Simulation summary

At the r2SCAN+U+rVV10 level, Mn4(C2O4)(PO4)2·2H2O (space group No. 14) shows a shear modulus of 23.3 GPa, a Young's modulus of 62.7 GPa, a Poisson ratio of 0.34, a density of 2.98 g/cm³, a hydrostatic bulk modulus of 66.8 GPa and a universal anisotropy index of 2.1.
According to r²SCAN, MgMnZn4 (space group F-43m) has a shear modulus of 64.3 GPa, a Young's modulus of 154 GPa, a Poisson ratio of 0.20, a density of 6.23 g/cm³, a hydrostatic bulk modulus of 84.5 GPa and a universal anisotropy index of 0.13.